According to DFT-PBEsol, one adsorbed Sn atom on an Hf(0001) substrate has a d_min(adatom–Hf) at the lowest-energy adsorption site of 2.93 Å, an adatom z coordinate at its ground-state site, with the clean surface's topmost atom at z = 0 of 2.30 Å, an absolute Hirshfeld spin moment of the adatom at its most stable site of 0.00 Bohr magnetons and a hcp−fcc hollow-site energy difference of -0.145 eV.